Relaxed structures from a DFT study of these cases:
- the reaction Ga* + F* + Htfac(g) → Ga(tfac)* + HF(g) (tfac = trifluoroacetylacetonate) at a top Ga atom (originally bonded to 5 F) on GaF3(01-12) at its fivefold site
- the reaction Ga(tfac)* + 2 F* → Ga vacancy + GaF2(tfac)(g) (tfac = trifluoroacetylacetonate) at a top Ga atom (originally bonded to 5 F) on GaF3(01-12) at its fivefold site
- the reaction Ga* + 3 F* → Ga vacancy + GaF3(g) at a top Ga atom (originally bonded to 5 F) on GaF3(01-12) at its fivefold site
- the reaction Ga* + 3 F* + Htfac(g) → Ga vacancy + GaF2(tfac)(g) + HF(g) (tfac = trifluoroacetylacetonate) at a top Ga atom (originally bonded to 5 F) on GaF3(01-12) at its fivefold site
- the vacancy left by removing a top Ga atom (originally bonded to 5 F) and 3 F on GaF3(01-12) at its fivefold site
- the etch reaction GaF3(s) + Htfac(g) → GaF2(tfac)(g) + HF(g) (tfac = trifluoroacetylacetonate) of bulk GaF3 (R-3c)
- a top Ga atom (originally bonded to 5 F) carrying 1 tfac (the surface has 1 F fewer; tfac = trifluoroacetylacetonate) on GaF3(01-12) at its fivefold site

They can include metastable forms and reference structures, such as a clean host or a free molecule. Learned potentials proposed many of the starting structures, and made any amorphous part.

A slab (C5F146Ga48H4O2), relaxed in r2SCAN+rVV10 with the first 56 atoms held:
205
Lattice="14.2072 0 0 0.9766 14.1736 0 0 0 30" pbc="T T F"
F 6.819 0.623 6
F 13.922 0.623 6
F 3.511 4.167 6.001
F 10.614 4.166 6
F 7.306 7.71 6
F 14.411 7.71 6
F 3.999 11.253 6
F 11.103 11.253 6
F 2.131 0.551 7.268
F 9.235 0.551 7.268
F 4.355 1.89 7.332
F 11.459 1.89 7.331
F 5.927 4.095 7.269
F 13.031 4.095 7.268
F 1.047 5.433 7.332
F 8.151 5.433 7.331
F 2.62 7.638 7.269
F 9.723 7.638 7.268
F 4.843 8.977 7.332
F 11.947 8.977 7.331
F 6.415 11.182 7.269
F 13.519 11.181 7.269
F 1.536 12.52 7.332
F 8.639 12.52 7.331
Ga 0.254 0.226 7.605
Ga 7.357 0.226 7.605
Ga 4.05 3.77 7.606
Ga 11.153 3.77 7.605
Ga 0.742 7.313 7.606
Ga 7.846 7.313 7.605
Ga 4.538 10.857 7.606
Ga 11.642 10.857 7.605
Ga 3.792 0.278 8.02
Ga 10.896 0.278 8.02
Ga 0.484 3.821 8.02
Ga 7.588 3.821 8.02
Ga 4.28 7.365 8.02
Ga 11.384 7.365 8.02
Ga 0.973 10.908 8.02
Ga 8.076 10.908 8.02
F 7.137 2.047 8.249
F 14.241 2.047 8.249
F 2.252 3.317 8.225
F 9.355 3.317 8.225
F 3.829 5.591 8.25
F 10.933 5.591 8.249
F 6.048 6.86 8.226
F 13.151 6.86 8.225
F 7.626 9.134 8.249
F 14.729 9.134 8.25
F 2.74 10.403 8.226
F 9.844 10.403 8.225
F 4.318 12.678 8.249
F 11.421 12.678 8.249
F 6.536 13.947 8.225
F 13.639 13.947 8.225
F 4.58 3.441 9.461
F 11.661 3.456 9.478
F 1.239 7.015 9.498
F 8.372 6.991 9.464
F 5.063 10.536 9.465
F 12.162 10.535 9.465
F 1.753 14.066 9.459
F 8.854 14.079 9.467
F 3.417 0.878 9.711
F 10.518 0.877 9.71
F 7.225 4.422 9.713
F 14.308 4.425 9.7
F 3.924 7.967 9.711
F 11.021 7.972 9.709
F 7.7 11.513 9.709
F 14.802 11.501 9.712
F 1.016 2.225 10.841
F 2.47 4.416 10.84
F 2.949 11.514 10.85
F 5.767 0.886 10.862
F 12.869 0.882 10.856
F 8.118 2.245 10.88
F 9.572 4.435 10.895
F 4.837 5.777 10.867
F 11.91 5.783 10.887
F 6.267 7.98 10.855
F 13.375 7.979 10.926
F 1.502 9.32 10.916
F 8.605 9.337 10.872
F 10.048 11.525 10.855
F 5.295 12.874 10.878
F 12.399 12.875 10.87
Ga 0.466 0.459 11.207
Ga 7.572 0.47 11.218
Ga 4.273 4.011 11.211
Ga 11.376 4.009 11.248
Ga 8.064 7.558 11.215
Ga 4.748 11.094 11.217
Ga 11.852 11.1 11.215
Ga 0.973 7.54 11.298
Ga 0.723 3.999 11.446
Ga 4.024 0.473 11.478
Ga 11.127 0.472 11.478
Ga 7.824 4.021 11.485
Ga 4.53 7.552 11.483
Ga 11.617 7.565 11.471
Ga 1.203 11.097 11.476
Ga 8.308 11.108 11.478
F 2.214 0.055 11.831
F 9.317 0.053 11.831
F 3.738 2.302 11.838
F 10.831 2.293 11.844
F 6.017 3.593 11.833
F 13.129 3.566 11.814
F 0.422 5.806 11.838
F 7.527 5.849 11.843
F 2.743 7.087 11.805
F 9.804 7.147 11.823
F 4.228 9.383 11.84
F 11.309 9.398 11.832
F 6.5 10.69 11.83
F 13.597 10.693 11.837
F 0.911 12.932 11.831
F 8.014 12.936 11.842
F 0.09 1.093 12.982
F 7.197 1.107 12.991
F 3.896 4.644 12.984
F 11.048 4.612 13.038
F 7.709 8.203 12.987
F 4.384 11.741 12.985
F 11.469 11.752 12.979
F 0.716 8.093 13.086
F 4.559 0.142 13.241
F 11.663 0.121 13.237
F 1.282 3.578 13.18
F 8.354 3.675 13.244
F 5.099 7.206 13.227
F 12.098 7.224 13.224
F 1.765 10.812 13.222
F 8.841 10.774 13.24
F 1.579 5.884 14.349
F 2.465 1.031 14.446
F 13.413 4.571 14.416
F 3.035 8.122 14.397
F 13.849 11.709 14.443
F 9.571 1.03 14.454
F 11.961 2.422 14.454
F 4.844 2.451 14.497
F 6.273 4.572 14.465
F 8.658 5.989 14.472
F 10.063 8.133 14.528
F 5.363 9.538 14.459
F 12.423 9.552 14.46
F 6.753 11.674 14.466
F 2.029 13.075 14.53
F 9.126 13.081 14.494
Ga 0.666 0.699 14.668
Ga 7.768 0.706 14.68
Ga 4.47 4.254 14.674
Ga 8.258 7.785 14.677
Ga 4.949 11.324 14.673
Ga 12.053 11.346 14.662
Ga 11.606 4.219 14.759
Ga 1.273 7.694 14.874
Ga 0.994 4.208 14.983
Ga 4.267 0.678 15.094
Ga 11.373 0.683 15.087
Ga 8.082 4.228 15.094
Ga 4.769 7.779 15.089
Ga 11.883 7.779 15.07
Ga 1.437 11.293 15.076
Ga 8.551 11.312 15.098
F 13.681 7.255 15.221
F 0.916 9.498 15.315
F 6.121 0.259 15.384
F 13.238 0.268 15.392
F 0.522 2.391 15.422
F 7.614 2.376 15.446
F 2.817 3.782 15.375
F 9.922 3.778 15.378
F 4.308 5.919 15.445
F 11.409 5.928 15.438
F 6.625 7.318 15.37
F 8.088 9.464 15.434
F 3.308 10.87 15.376
F 10.411 10.89 15.375
F 4.788 13.002 15.433
F 11.891 13.011 15.442
F 3.885 1.233 16.702
F 11.019 1.226 16.705
O 0.714 4.768 16.723
F 7.733 4.793 16.706
O 1.729 7.358 16.679
F 11.659 8.308 16.725
F 4.522 8.371 16.713
F 1.087 11.78 16.722
F 8.208 11.86 16.716
F 12.399 3.769 16.771
C 14.066 5.343 17.481
C 1.02 7.495 17.723
C 12.884 4.46 17.899
C 14.19 6.58 18.058
H 0.949 9.567 18.061
F 11.863 5.124 18.399
C 1.302 8.669 18.583
F 13.259 3.509 18.737
H 2.384 8.782 18.672
H 13.473 6.874 18.811
H 0.826 8.609 19.559

A slab (C5F146Ga48H4O2), relaxed in r2SCAN+rVV10 with the first 56 atoms held:
205
Lattice="14.2072 0 0 0.9766 14.1736 0 0 0 30" pbc="T T F"
F 6.819 0.623 6
F 13.922 0.623 6
F 3.511 4.167 6.001
F 10.614 4.166 6
F 7.306 7.71 6
F 14.411 7.71 6
F 3.999 11.253 6
F 11.103 11.253 6
F 2.131 0.551 7.268
F 9.235 0.551 7.268
F 4.355 1.89 7.332
F 11.459 1.89 7.331
F 5.927 4.095 7.269
F 13.031 4.095 7.268
F 1.047 5.433 7.332
F 8.151 5.433 7.331
F 2.62 7.638 7.269
F 9.723 7.638 7.268
F 4.843 8.977 7.332
F 11.947 8.977 7.331
F 6.415 11.182 7.269
F 13.519 11.181 7.269
F 1.536 12.52 7.332
F 8.639 12.52 7.331
Ga 0.254 0.226 7.605
Ga 7.357 0.226 7.605
Ga 4.05 3.77 7.606
Ga 11.153 3.77 7.605
Ga 0.742 7.313 7.606
Ga 7.846 7.313 7.605
Ga 4.538 10.857 7.606
Ga 11.642 10.857 7.605
Ga 3.792 0.278 8.02
Ga 10.896 0.278 8.02
Ga 0.484 3.821 8.02
Ga 7.588 3.821 8.02
Ga 4.28 7.365 8.02
Ga 11.384 7.365 8.02
Ga 0.973 10.908 8.02
Ga 8.076 10.908 8.02
F 7.137 2.047 8.249
F 14.241 2.047 8.249
F 2.252 3.317 8.225
F 9.355 3.317 8.225
F 3.829 5.591 8.25
F 10.933 5.591 8.249
F 6.048 6.86 8.226
F 13.151 6.86 8.225
F 7.626 9.134 8.249
F 14.729 9.134 8.25
F 2.74 10.403 8.226
F 9.844 10.403 8.225
F 4.318 12.678 8.249
F 11.421 12.678 8.249
F 6.536 13.947 8.225
F 13.639 13.947 8.225
F 4.576 3.44 9.462
F 11.672 3.444 9.464
F 1.237 7.018 9.499
F 8.373 6.991 9.463
F 5.064 10.536 9.464
F 12.162 10.539 9.468
F 1.752 14.068 9.461
F 8.855 14.079 9.467
F 3.418 0.877 9.711
F 10.52 0.878 9.711
F 7.216 4.422 9.711
F 14.308 4.416 9.704
F 3.92 7.97 9.709
F 11.025 7.973 9.71
F 7.704 11.513 9.71
F 14.806 11.496 9.715
F 2.464 4.416 10.847
F 6.267 7.977 10.848
F 5.768 0.886 10.861
F 12.869 0.885 10.859
F 1.01 2.228 10.851
F 8.116 2.245 10.877
F 9.565 4.43 10.863
F 4.831 5.775 10.864
F 11.911 5.788 10.869
F 13.373 7.985 10.928
F 1.504 9.32 10.924
F 8.608 9.336 10.871
F 2.95 11.513 10.854
F 10.052 11.526 10.861
F 5.298 12.873 10.876
F 12.399 12.877 10.879
Ga 0.467 0.459 11.211
Ga 7.572 0.47 11.218
Ga 4.268 4.01 11.211
Ga 11.372 4.013 11.215
Ga 8.065 7.558 11.213
Ga 4.751 11.093 11.216
Ga 11.856 11.1 11.222
Ga 0.969 7.543 11.302
Ga 4.024 0.472 11.479
Ga 11.128 0.476 11.482
Ga 0.719 4.001 11.46
Ga 7.822 4.02 11.479
Ga 4.527 7.552 11.474
Ga 11.621 7.565 11.48
Ga 1.206 11.096 11.484
Ga 8.311 11.107 11.479
F 2.216 0.053 11.83
F 9.319 0.059 11.834
F 3.737 2.301 11.839
F 10.833 2.304 11.84
F 6.014 3.595 11.831
F 13.114 3.582 11.822
F 0.409 5.811 11.828
F 7.532 5.848 11.839
F 2.738 7.089 11.804
F 9.808 7.142 11.819
F 4.232 9.383 11.84
F 11.312 9.396 11.84
F 6.503 10.688 11.828
F 13.6 10.692 11.841
F 0.911 12.931 11.833
F 8.017 12.936 11.842
F 0.092 1.089 12.984
F 7.201 1.109 12.989
F 3.887 4.642 12.985
F 11.006 4.647 12.988
F 7.706 8.2 12.983
F 4.386 11.742 12.983
F 11.481 11.75 12.989
F 0.693 8.104 13.093
F 4.564 0.141 13.24
F 11.664 0.142 13.244
F 1.263 3.583 13.197
F 8.359 3.678 13.237
F 5.109 7.2 13.212
F 12.118 7.21 13.233
F 1.761 10.806 13.234
F 8.848 10.772 13.238
F 1.514 5.88 14.296
F 2.474 1.03 14.447
F 6.272 4.569 14.448
F 3.034 8.119 14.356
F 9.575 1.033 14.464
F 11.956 2.447 14.481
F 4.835 2.454 14.493
F 13.385 4.548 14.46
F 8.651 5.986 14.478
F 10.066 8.114 14.479
F 5.371 9.539 14.457
F 12.428 9.548 14.468
F 6.761 11.674 14.452
F 13.858 11.695 14.471
F 2.037 13.076 14.52
F 9.132 13.081 14.488
Ga 0.672 0.7 14.672
Ga 7.772 0.704 14.678
Ga 11.568 4.243 14.678
Ga 4.468 4.255 14.671
Ga 8.264 7.786 14.675
Ga 4.96 11.328 14.668
Ga 12.059 11.341 14.674
Ga 1.265 7.701 14.87
Ga 0.988 4.226 15.015
Ga 4.27 0.678 15.096
Ga 11.378 0.687 15.102
Ga 8.072 4.226 15.092
Ga 4.765 7.78 15.057
Ga 11.881 7.771 15.086
Ga 1.453 11.297 15.093
Ga 8.558 11.312 15.096
F 13.68 7.296 15.305
F 6.126 0.258 15.379
F 13.239 0.267 15.389
F 0.531 2.387 15.414
F 7.611 2.376 15.437
F 2.82 3.82 15.41
F 9.922 3.784 15.371
F 4.321 5.924 15.433
F 6.622 7.332 15.363
F 0.967 9.494 15.369
F 8.103 9.463 15.434
F 3.326 10.869 15.378
F 10.413 10.894 15.38
F 4.799 13.002 15.435
F 11.896 13.015 15.445
F 11.413 5.902 15.45
O 1.795 7.077 16.549
F 3.9 1.24 16.703
F 11.031 1.261 16.709
O 0.501 4.721 16.715
F 7.713 4.781 16.703
F 11.541 8.327 16.706
F 4.482 8.352 16.688
F 1.132 11.812 16.732
F 8.194 11.868 16.706
C 1.651 7.176 17.802
C 0.844 4.871 17.943
H 1.208 9.235 17.991
H 2.88 8.802 18.271
F 1.273 2.608 18.36
C 1.34 6.003 18.539
C 1.85 8.486 18.463
F 13.443 3.294 18.642
C 0.522 3.635 18.789
H 1.655 8.45 19.531
H 1.42 6.021 19.615
F 0.765 3.814 20.089

A slab (C5F146Ga48H4O2), relaxed in r2SCAN+rVV10 with the first 56 atoms held:
205
Lattice="14.2072 0 0 0.9766 14.1736 0 0 0 30" pbc="T T F"
F 6.819 0.623 6
F 13.922 0.623 6
F 3.511 4.167 6.001
F 10.614 4.166 6
F 7.306 7.71 6
F 14.411 7.71 6
F 3.999 11.253 6
F 11.103 11.253 6
F 2.131 0.551 7.268
F 9.235 0.551 7.268
F 4.355 1.89 7.332
F 11.459 1.89 7.331
F 5.927 4.095 7.269
F 13.031 4.095 7.268
F 1.047 5.433 7.332
F 8.151 5.433 7.331
F 2.62 7.638 7.269
F 9.723 7.638 7.268
F 4.843 8.977 7.332
F 11.947 8.977 7.331
F 6.415 11.182 7.269
F 13.519 11.181 7.269
F 1.536 12.52 7.332
F 8.639 12.52 7.331
Ga 0.254 0.226 7.605
Ga 7.357 0.226 7.605
Ga 4.05 3.77 7.606
Ga 11.153 3.77 7.605
Ga 0.742 7.313 7.606
Ga 7.846 7.313 7.605
Ga 4.538 10.857 7.606
Ga 11.642 10.857 7.605
Ga 3.792 0.278 8.02
Ga 10.896 0.278 8.02
Ga 0.484 3.821 8.02
Ga 7.588 3.821 8.02
Ga 4.28 7.365 8.02
Ga 11.384 7.365 8.02
Ga 0.973 10.908 8.02
Ga 8.076 10.908 8.02
F 7.137 2.047 8.249
F 14.241 2.047 8.249
F 2.252 3.317 8.225
F 9.355 3.317 8.225
F 3.829 5.591 8.25
F 10.933 5.591 8.249
F 6.048 6.86 8.226
F 13.151 6.86 8.225
F 7.626 9.134 8.249
F 14.729 9.134 8.25
F 2.74 10.403 8.226
F 9.844 10.403 8.225
F 4.318 12.678 8.249
F 11.421 12.678 8.249
F 6.536 13.947 8.225
F 13.639 13.947 8.225
F 4.576 3.44 9.462
F 11.672 3.445 9.465
F 1.237 7.017 9.497
F 8.373 6.991 9.463
F 5.064 10.536 9.464
F 12.161 10.538 9.468
F 1.752 14.069 9.461
F 8.855 14.079 9.467
F 3.418 0.877 9.711
F 10.519 0.878 9.71
F 7.217 4.422 9.711
F 14.309 4.415 9.705
F 3.92 7.97 9.709
F 11.025 7.972 9.711
F 7.704 11.513 9.71
F 14.805 11.498 9.714
F 2.464 4.416 10.848
F 6.266 7.976 10.849
F 5.768 0.886 10.862
F 12.869 0.886 10.857
F 1.01 2.229 10.852
F 8.116 2.245 10.877
F 9.566 4.43 10.864
F 4.83 5.775 10.864
F 11.911 5.788 10.87
F 13.372 7.985 10.925
F 1.504 9.321 10.92
F 8.608 9.336 10.871
F 2.95 11.513 10.853
F 10.051 11.525 10.861
F 5.297 12.873 10.877
F 12.399 12.877 10.877
Ga 0.467 0.46 11.211
Ga 7.572 0.469 11.218
Ga 4.268 4.01 11.21
Ga 11.373 4.013 11.216
Ga 8.065 7.557 11.214
Ga 4.751 11.093 11.216
Ga 11.855 11.1 11.221
Ga 0.968 7.544 11.298
Ga 4.024 0.471 11.48
Ga 11.128 0.476 11.481
Ga 0.72 4.002 11.463
Ga 7.822 4.02 11.48
Ga 4.526 7.552 11.475
Ga 11.62 7.565 11.48
Ga 1.206 11.097 11.482
Ga 8.31 11.106 11.479
F 2.216 0.053 11.83
F 9.319 0.059 11.833
F 3.737 2.3 11.839
F 10.834 2.303 11.839
F 6.014 3.595 11.831
F 13.115 3.585 11.826
F 0.409 5.813 11.828
F 7.532 5.847 11.84
F 2.737 7.091 11.804
F 9.808 7.142 11.821
F 4.232 9.382 11.84
F 11.312 9.396 11.839
F 6.502 10.688 11.828
F 13.6 10.692 11.839
F 0.91 12.931 11.831
F 8.016 12.935 11.842
F 0.092 1.092 12.982
F 7.202 1.107 12.99
F 3.888 4.641 12.984
F 11.009 4.647 12.99
F 7.705 8.199 12.984
F 4.385 11.739 12.984
F 11.48 11.749 12.988
F 0.69 8.11 13.088
F 4.564 0.139 13.241
F 11.663 0.139 13.242
F 1.259 3.588 13.202
F 8.362 3.677 13.237
F 5.108 7.201 13.214
F 12.117 7.211 13.234
F 1.76 10.803 13.231
F 8.847 10.771 13.238
F 1.508 5.884 14.3
F 2.477 1.032 14.448
F 6.275 4.571 14.442
F 3.031 8.12 14.351
F 9.576 1.03 14.467
F 11.953 2.445 14.475
F 4.841 2.451 14.492
F 13.385 4.547 14.491
F 8.65 5.986 14.478
F 10.064 8.115 14.485
F 5.37 9.538 14.466
F 12.426 9.546 14.474
F 6.76 11.674 14.45
F 13.855 11.695 14.465
F 2.04 13.078 14.498
F 9.132 13.079 14.487
Ga 0.674 0.7 14.669
Ga 7.772 0.702 14.68
Ga 11.566 4.24 14.681
Ga 4.474 4.252 14.667
Ga 8.262 7.786 14.676
Ga 4.959 11.328 14.67
Ga 12.057 11.339 14.674
Ga 1.26 7.71 14.863
Ga 0.992 4.227 15.027
Ga 4.271 0.677 15.097
Ga 11.381 0.683 15.098
Ga 8.073 4.226 15.091
Ga 4.761 7.778 15.06
Ga 11.88 7.769 15.089
Ga 1.452 11.305 15.086
Ga 8.556 11.312 15.096
F 13.681 7.297 15.303
F 6.127 0.256 15.381
F 13.241 0.262 15.382
F 0.528 2.385 15.413
F 7.612 2.376 15.437
F 2.828 3.811 15.405
F 9.921 3.781 15.375
F 4.32 5.92 15.431
F 11.406 5.901 15.448
F 6.62 7.333 15.367
F 0.97 9.501 15.373
F 8.101 9.463 15.435
F 3.324 10.869 15.377
F 10.411 10.893 15.381
F 4.797 13.002 15.437
F 11.895 13.013 15.445
O 1.793 7.084 16.542
F 3.905 1.238 16.705
F 11.041 1.256 16.707
O 0.547 4.719 16.74
F 7.707 4.783 16.701
F 4.461 8.334 16.693
F 11.552 8.314 16.715
F 1.142 11.846 16.718
F 8.191 11.867 16.706
C 1.774 7.142 17.799
H 2.248 9.221 17.821
C 1.016 4.82 17.936
F 1.537 2.554 18.221
C 1.559 5.933 18.522
C 1.972 8.428 18.511
F 13.73 3.176 18.727
C 0.808 3.546 18.759
H 1.045 8.692 19.03
H 2.743 8.315 19.275
H 1.754 5.914 19.583
F 1.174 3.685 20.036

A slab (C5F146Ga48H4O2), relaxed in r2SCAN+rVV10 with the first 56 atoms held:
205
Lattice="14.2072 0 0 0.9766 14.1736 0 0 0 30" pbc="T T F"
F 6.819 0.623 6
F 13.922 0.623 6
F 3.511 4.167 6.001
F 10.614 4.166 6
F 7.306 7.71 6
F 14.411 7.71 6
F 3.999 11.253 6
F 11.103 11.253 6
F 2.131 0.551 7.268
F 9.235 0.551 7.268
F 4.355 1.89 7.332
F 11.459 1.89 7.331
F 5.927 4.095 7.269
F 13.031 4.095 7.268
F 1.047 5.433 7.332
F 8.151 5.433 7.331
F 2.62 7.638 7.269
F 9.723 7.638 7.268
F 4.843 8.977 7.332
F 11.947 8.977 7.331
F 6.415 11.182 7.269
F 13.519 11.181 7.269
F 1.536 12.52 7.332
F 8.639 12.52 7.331
Ga 0.254 0.226 7.605
Ga 7.357 0.226 7.605
Ga 4.05 3.77 7.606
Ga 11.153 3.77 7.605
Ga 0.742 7.313 7.606
Ga 7.846 7.313 7.605
Ga 4.538 10.857 7.606
Ga 11.642 10.857 7.605
Ga 3.792 0.278 8.02
Ga 10.896 0.278 8.02
Ga 0.484 3.821 8.02
Ga 7.588 3.821 8.02
Ga 4.28 7.365 8.02
Ga 11.384 7.365 8.02
Ga 0.973 10.908 8.02
Ga 8.076 10.908 8.02
F 7.137 2.047 8.249
F 14.241 2.047 8.249
F 2.252 3.317 8.225
F 9.355 3.317 8.225
F 3.829 5.591 8.25
F 10.933 5.591 8.249
F 6.048 6.86 8.226
F 13.151 6.86 8.225
F 7.626 9.134 8.249
F 14.729 9.134 8.25
F 2.74 10.403 8.226
F 9.844 10.403 8.225
F 4.318 12.678 8.249
F 11.421 12.678 8.249
F 6.536 13.947 8.225
F 13.639 13.947 8.225
F 4.575 3.444 9.464
F 11.673 3.442 9.461
F 1.233 7.024 9.505
F 8.375 6.99 9.462
F 5.063 10.536 9.464
F 12.164 10.532 9.467
F 1.753 14.068 9.461
F 8.856 14.077 9.466
F 3.422 0.878 9.711
F 10.518 0.876 9.709
F 7.215 4.422 9.71
F 14.317 4.422 9.706
F 3.914 7.97 9.708
F 11.026 7.978 9.708
F 7.706 11.511 9.711
F 14.807 11.489 9.717
F 12.87 0.878 10.849
F 1.013 2.235 10.847
F 6.267 7.978 10.847
F 5.772 0.884 10.863
F 8.119 2.242 10.875
F 2.465 4.426 10.853
F 9.564 4.425 10.855
F 4.827 5.781 10.863
F 11.911 5.787 10.861
F 13.376 7.992 10.939
F 1.504 9.319 10.928
F 8.612 9.333 10.87
F 2.947 11.51 10.874
F 10.056 11.521 10.861
F 5.299 12.874 10.872
F 12.399 12.87 10.873
Ga 0.469 0.464 11.21
Ga 7.576 0.467 11.218
Ga 4.267 4.013 11.215
Ga 11.37 4.01 11.21
Ga 8.063 7.556 11.212
Ga 4.757 11.096 11.215
Ga 11.857 11.094 11.217
Ga 0.967 7.548 11.313
Ga 4.027 0.474 11.481
Ga 11.131 0.471 11.476
Ga 0.721 4.007 11.47
Ga 7.822 4.017 11.479
Ga 4.524 7.555 11.473
Ga 11.619 7.56 11.471
Ga 1.205 11.093 11.49
Ga 8.315 11.103 11.48
F 2.218 0.055 11.825
F 9.323 0.052 11.83
F 3.738 2.301 11.838
F 10.837 2.297 11.837
F 6.016 3.594 11.828
F 13.114 3.583 11.809
F 0.406 5.825 11.84
F 7.533 5.847 11.838
F 2.731 7.103 11.819
F 9.81 7.138 11.817
F 4.232 9.386 11.833
F 11.316 9.39 11.843
F 6.508 10.687 11.83
F 13.6 10.688 11.845
F 0.909 12.924 11.825
F 8.022 12.931 11.844
F 0.092 1.111 12.968
F 7.214 1.102 12.991
F 3.905 4.646 12.984
F 10.991 4.638 12.977
F 7.71 8.198 12.982
F 4.397 11.741 12.981
F 11.493 11.737 12.99
F 0.687 8.156 13.124
F 4.571 0.137 13.238
F 11.669 0.121 13.232
F 1.267 3.61 13.204
F 8.355 3.675 13.236
F 5.098 7.216 13.212
F 12.136 7.191 13.22
F 8.863 10.764 13.236
F 1.723 10.723 13.257
F 1.527 5.919 14.314
F 3.025 8.211 14.342
F 2.048 13.086 14.312
F 13.367 4.55 14.392
F 5.408 9.544 14.435
F 2.492 1.026 14.465
F 9.592 1.021 14.465
F 4.847 2.45 14.493
F 11.967 2.421 14.471
F 6.274 4.561 14.477
F 8.653 5.98 14.476
F 10.073 8.102 14.46
F 12.451 9.521 14.473
F 6.79 11.682 14.457
F 13.885 11.702 14.465
F 9.161 13.069 14.486
Ga 0.688 0.696 14.651
Ga 7.788 0.693 14.678
Ga 11.579 4.221 14.66
Ga 4.465 4.255 14.681
Ga 8.265 7.778 14.673
Ga 4.99 11.326 14.66
Ga 12.08 11.32 14.666
Ga 1.28 7.729 14.871
Ga 0.974 4.241 15.041
Ga 4.288 0.677 15.1
Ga 11.398 0.669 15.087
Ga 8.08 4.215 15.097
Ga 11.878 7.722 15.058
Ga 4.761 7.799 15.056
Ga 8.581 11.304 15.094
Ga 1.503 11.36 15.062
F 13.695 7.294 15.319
F 3.34 10.841 15.324
F 6.144 0.239 15.37
F 13.258 0.226 15.357
F 0.525 2.371 15.401
F 7.628 2.363 15.44
F 2.826 3.814 15.389
F 9.935 3.763 15.356
F 4.322 5.95 15.402
F 11.407 5.884 15.434
F 6.622 7.338 15.362
F 8.127 9.456 15.434
F 10.44 10.867 15.38
F 4.804 12.992 15.428
F 11.916 12.991 15.441
O 0.893 9.552 15.735
O 2.004 7.141 16.531
F 1.426 12.172 16.624
F 3.945 1.216 16.718
F 11.063 1.208 16.709
F 0.535 4.753 16.654
F 7.752 4.778 16.711
F 11.525 8.272 16.688
F 4.479 8.413 16.668
F 8.245 11.856 16.711
H 13.628 11.472 16.835
C 14.564 9.523 16.968
H 12.544 10.027 17.096
C 13.507 10.509 17.324
C 1.579 7.506 17.65
C 0.705 8.57 17.896
H 13.504 10.696 18.396
F 2.901 5.719 18.468
C 2.071 6.676 18.848
H 14.486 8.654 18.885
F 1.022 6.129 19.475
F 2.701 7.479 19.717
